Computed values

According to DFT-PBEsol, GeO2 (space group Pa-3) has a highest zone-centre vibration of the computed cell of 684.8 cm⁻¹.